DFT results

At the TASK level, Be2MgN2 in P-3m1, No. 164 shows a calculated TASK band gap indirectness (E_dir − Eg) of 1.36 eV. According to Boltzmann equation in r2SCAN+U, LiMnVO4 in Cmcm has a relative contribution of phonon coherences to the lattice thermal conductivity at room temperature (BTE, r2SCAN+U) of 6.77 % and an average frequency-normalised phonon broadening at room temperature from r2SCAN+U Boltzmann transport calculations of 4.23 %. At the Boltzmann equation in the hybrid HSE06 level, GaCu2BS4 in I-4, No. 82 (temperature: 300) shows a direction-averaged lattice thermal conductivity κ_lat at room temperature from the HSE06 phonon BTE of 5.94 W/m·K, a lowest directional lattice thermal conductivity at room temperature from the Boltzmann transport equation with HSE06 of 5.83 W/m·K, a max-to-min anisotropy ratio of the phonon thermal conductivity at room temperature from HSE06 BTE calculations of 1.05, a mean relative phonon linewidth at room temperature (BTE, HSE06) of 1.99 % and a HSE06 BTE fraction of phonon thermal conductivity arising from intermode tunneling at room temperature of 1.97 %. At the DFT (LDA) level, a (001)-oriented surface of MgB4 (magnesium tetraboride) in Pnma, No. 62 shows a surface energy of 2.72 J/m2. At the Meep, on r2SCAN with the gap of HSE06 level, CrZn3N4 in Pmn2_1, No. 31 shows a wire-grid extinction ratio (ER) at λ = 365 nm of 23.3 dB and a wire grid polarizer transmission (365 nm) of 68 %. At the r2SCAN+rVV10, for the best-conducting or the mean polarisation level, BiSnIn in I4_1md, No. 109 (remark: above a zero of ε1 at 0.28 eV that is too damped to count) shows a lowest plasmon energy (best-conducting or mean polarization) of 12.05 eV. At the r2SCAN+rVV10 level, the (10-2) surface of InTa3O9 in P21/m shows an ionization potential of 7.34 eV. At the r2SCAN+U level, TiTl2O3 in Pnma, No. 62 shows a formation energy of -2.08 eV atom⁻¹.